Computed values

| compound | space group | theory | remark | result |
|---|---|---|---|---|
| SrCaMg$_{2}$F$_{8}$ | No. 82 | r2SCAN | - | electron mass m* in the basal (ab) plane 0.55 mₑ; electron effective mass along [001] 0.56 mₑ |
| CuZnP$_{2}$O$_{7}$ | No. 14 | r²SCAN+U | - | average volume of copper atoms by Bader partitioning 10.2 Å³; average volume of zinc atoms by Bader partitioning 9.1 Å³; average volume of phosphorus atoms by Bader partitioning 2.7 Å³; average volume of oxygen atoms by Bader partitioning 13.5 Å³ |
| Sr$_{2}$Sb$_{2}$O$_{2}$Se$_{3}$ | No. 12 | r2SCAN | - | V$_{zz}$ at the Sr nucleus 3.67 ×10²¹ V/m²; EFG asymmetry parameter η at the Sr site 0.93; Sr NQCC (absolute value) 27.0 MHz; frequency of the uppermost Sr NQR line 4.18 MHz; V$_{zz}$ at the Sb nucleus -22.3 ×10²¹ V/m²; EFG asymmetry parameter η at the Sb site 0.07 |
| Cs$_{2}$AlBS$_{4}$ | No. 70 | r²SCAN+rVV10 | - | effective mass of electrons 0.83 mₑ |
| CoTaTe$_{5}$ | No. 63 | r²SCAN+rVV10 | - | ε$_{2}$^inter(3 eV) 12; ε$_{2}$^inter(5 eV) 8.1 |
| SrAuGa2Al | Imm2 | r2SCAN | - | mean Bader effective charge Q$_{B}$ of Sr 1.39 e; mean Bader effective charge Q$_{B}$ of Au -1.82 e; mean Bader effective charge Q$_{B}$ of Ga -0.41 e; mean Bader effective charge Q$_{B}$ of Al 1.24 e |
| La2RuP | Amm2 | r2SCAN | - | mean Bader effective charge Q$_{B}$ of La 1.28 e; mean Bader effective charge Q$_{B}$ of Ru -1.15 e; mean Bader effective charge Q$_{B}$ of P -1.42 e |
| Ba$_{2}$Au$_{2}$Ge | No. 12 | r2SCAN | - | real part of the dielectric function at 633 nm -3.3; Im(ε) at 633 nm 13 |
| G-phase Nb$_{6}$Co$_{16}$Ge$_{7}$ | - | r2SCAN | - | magnetic moment 0.00 μB/atom |
| Fr$_{2}$LiAsO$_{4}$ | No. 36 | r²SCAN with spin–orbit coupling | - | electronic band gap at the r2SCAN+SOC level 4.23 eV |
| Zr$_{5}$Ni$_{2}$Al | No. 139 | r2SCAN | - | PDOS(E$_{F}$) of zirconium 4d orbitals per eV per atom of Zr 0.84; PDOS(E$_{F}$) of nickel 3d orbitals per eV per atom of Ni 0.50; PDOS(E$_{F}$) of aluminum 3p orbitals per eV per atom of Al 0.16 |
| Ca5GeBr12 | C2/m | HSE06 | - | calculated electronic band gap 4.49 eV |
| SrMgGe | No. 189 | r2SCAN | - | n(Ge 4s) per atom summed over filled states 1.7; occupied Ge 4s band centre relative to E$_{F}$ -8.10 eV; n(Ge 4p) per atom summed over filled states 4.3; occupied Ge 4p band centre relative to E$_{F}$ -1.77 eV |
| Ce4CmO10 | I4/mmm | r2SCAN | - | calculated electronic band gap 0.37 eV |
| Ti3Ni4Zn | R-3m | r2SCAN | - | volume 12.9 Å^3/atom |
| Mn$_{5}$V(PO$_{4}$)$_{6}$ | No. 1 | r²SCAN+U | - | n(Mn 3d) per atom summed over filled states 4.9; mean energy of the filled manganese 3d states measured from the valence band edge -3.30 eV; n(V 3d) per atom summed over filled states 2.9; mean energy of the filled vanadium 3d states measured from the valence band edge -3.55 eV; n(P 3p) per atom summed over filled states 1.0; mean energy of the filled phosphorus 3p states measured from the valence band edge -5.92 eV |
| Y$_{3}$Ag$_{2}$Ga$_{9}$ | No. 71 | r2SCAN | - | plasma frequency ω$_{p}$ 4.27 eV; rms band velocity at the Fermi level 5.65 ×10⁵ m/s; figure of merit ρ$_{0λ}$ 16.5 ×10⁻¹⁶ Ω m²; ħω_p,min 3.83 eV; maximum Drude plasma frequency 4.61 eV; ρλ along the most favorable axis 14.6 ×10⁻¹⁶ Ω m² |
| Pt$_{2}$AuSn$_{6}$ | No. 162 | r2SCAN | metallic, and in good metals electrons carry most of the heat | ratio of bulk to shear moduli (K/G) 5.47; v$_{l}$ 3.21 km s⁻¹; S-wave velocity V$_{S}$ 1.23 km s⁻¹; Debye sound velocity v$_{D}$ 1.39 km s⁻¹; Debye temperature T$_{D}$ 142 K; minimum lattice contribution to the thermal conductivity 0.37 W m⁻¹ K⁻¹ |
| C$_{8}$H$_{14}$Cl$_{5}$InN$_{6}$O$_{3}$ | No. 2 | r²SCAN+rVV10 | - | n(Cl 3p) per atom summed over filled states 5.5; mean energy of the filled chlorine 3p states measured from the valence band edge -1.38 eV |
| Tl$_{2}$Cu$_{2}$CrSe$_{4}$ | No. 12 | r2SCAN | - | magnetization 0.16 T; spin polarisation P(E$_{F}$) 12 % |
| Ba$_{2}$Pt$_{4}$SnGe$_{3}$ | No. 115 | r2SCAN | - | L* 82; redness (a*) -5; b* 12; metric chroma C*$_{ab}$ 13 |
| FeRh$_{4}$Zn$_{3}$ | No. 47 | r2SCAN | - | electronic DOS at the Fermi energy 0.40 per eV per atom |
| YGaO$_{3}$ | No. 15 | r2SCAN | - | mean Bader effective charge Q$_{B}$ of Y 2.26 e; mean Bader effective charge Q$_{B}$ of Ga 1.92 e; mean Bader effective charge Q$_{B}$ of O -1.39 e |
| MgAlCrS$_{4}$ | No. 74 | r2SCAN | - | average volume of magnesium atoms by Bader partitioning 5.3 Å³; average volume of aluminum atoms by Bader partitioning 5.5 Å³; average volume of chromium atoms by Bader partitioning 9.9 Å³; average volume of sulfur atoms by Bader partitioning 27.3 Å³ |
| Hf8C5N3 | R-3m | r2SCAN | - | mean imaginary part of the interband dielectric function from 800 to 2500 nm 3.5 |
| MgB12H12 | Cc | r²SCAN with spin–orbit coupling | - | VB spin splitting 0.00 meV; energy separation of the spin-split conduction bands 0.00 meV |
| Na$_{2}$Ni(NH$_{3}$)$_{2}$(NH$_{2}$)$_{4}$ | No. 87 | r²SCAN+rVV10 shifted to the HSE06 gap | - | n$_{⊥c}$ (λ = 589 nm) 1.67; refractive index n in the crystallographic c direction at λ = 589 nm 1.65 |
| NaYMgWO6 | P21 | r2SCAN | - | C44 81.5 GPa; C55 80.0 GPa; C66 79.3 GPa; C15 3.7 GPa; C25 -1.2 GPa; C35 7.4 GPa |
| C2H6OSe | P-1 | r²SCAN+rVV10 | - | E$_{form}$ -0.21 eV/atom |
| MoMnGaC | No. 186 | r2SCAN | - | worst-axis ρ$_{0λ}$ 28.5 ×10⁻¹⁶ Ω m²; degree of spin polarization of the current -58 % |
| Cs2TlRuF6 | Fm-3m | r2SCAN | - | distance to the convex hull 17 meV atom⁻¹; cohesive energy per atom 3.91 eV/atom; mass per unit volume 5.69 g/cm^3; ΔE$_{f}$ with SOC -2.394 eV/atom |
| Rb$_{2}$InSb$_{2}$ | No. 12 | r²SCAN+rVV10 | - | shortest In–Sb distance 2.91 Å; nearest-neighbour spacing d(Sb–Sb) 2.91 Å; shortest Rb–Sb distance 3.45 Å |